a shorted capacitor of tetragonal (P4mm) BaTiO3 (001) between Ag(001) electrodes, 17 cation planes thick, ending in TiO2, fcc Ag strained to fit the film, abrupt single-domain model, at the interface that the polarization points toward by r2SCAN+rVV10 (remark: not checked against measurements) => areal density of O(film)–Ag(electrode) contacts 12.7 per nm², length of the shortest contact between oxygen in the film and silver in the electrode 2.36 angstrom, average O(film)–Ag(electrode) contact distance 2.36 angstrom, areal density of Ti(film)–Ag(electrode) contacts 25.4 per nm², length of the shortest contact between titanium in the film and silver in the electrode 3.19 angstrom, average Ti(film)–Ag(electrode) contact distance 3.19 angstrom